DFT (LDA) gives K$_2$RbBiF$_6$ in R3 (+2% biaxial strain in the (11-20) plane) an E$_{strain}$ of 1.590 meV atom⁻¹ and an average in-plane normal stress (+ tensile, − compressive) of 0.644 GPa.
hybrid DFT (HSE06) gives LaIrZn in P$\bar{6}$m2 (+2.4% uniaxial strain along [1-100]) a computed band gap E$_g$ of 0.00 eV.
MACE-MPA-0 (machine-learned potential) predicts that GaAl$_4$PSb$_4$ in R3m (+3% biaxial strain in the (0001) plane) has an E$_{strain}$ of 16.78 meV atom⁻¹ and an average in-plane normal stress (+ tensile, − compressive) of 3.076 GPa.
hybrid DFT (HSE06) gives TaZrCrRu in P4mm a frequency of the lowest Γ-point optical mode (negative values denote imaginary frequencies) of 123.0 cm-1.
hybrid DFT (HSE06) gives cadmium diarsenide in I4$_1$22 (-2.25% uniaxial strain along [110], other dimensions held) (remark: without LO-TO splitting) a highest-frequency Γ mode without LO–TO splitting of 268 cm-1.
DFT (r2SCAN) predicts that K$_2$Li$_2$Cd$_2$Se$_3$S in C2 (remark: without LO-TO splitting) has a highest-frequency Γ mode without LO–TO splitting of 352 cm-1.
HSE12 gives Zr$_2$PdSi$_2$ in C2/m a density of states within about 0.4 eV of the Fermi energy of 0.408 states/eV per atom.
hybrid DFT (HSE06) gives SrCuSb in P-6m2 a density of states within about 0.2 eV of the Fermi energy of 0.123 states/eV per atom.